First-principles data

alpha-Al2O3 in #167, substitutional Re on the Al site, charge -1, spin 1/2, about C1 symmetry, nucleus: O with 3 Al at 1.81 to 1.93 Å and 1 Re at 2.09 Å, 2.09 Å from the atom with the most spin by DD-PBE0 on HSE06 geometries => a_iso(¹⁷O) -2.14 MHz, anisotropic part b of the ¹⁷O hyperfine interaction (A∥ = a_iso + 2b) -5.65 MHz, ¹⁷O quadrupole coupling constant 2.86 MHz, Voronoi atomic spin population ρ 0.049 electrons
polar orthorhombic HfO2 in #29, substitutional Ta on the Hf site complexed with substitutional Si on the Hf site, charge -2, spin 1/2, about C1 symmetry, nucleus: O with 1 Ta at 1.99 Å and 2 Hf at 2.05 to 2.15 Å, 1.99 Å from the atom with the most spin by PBEsol on HSE06 geometries (remark: the electron may be partly the host's own) => a_iso(¹⁷O) 2.78 MHz, anisotropic part b of the ¹⁷O hyperfine interaction (A∥ = a_iso + 2b) -2.48 MHz, ¹⁷O quadrupole coupling constant 1.52 MHz, Voronoi atomic spin population ρ 0.032 electrons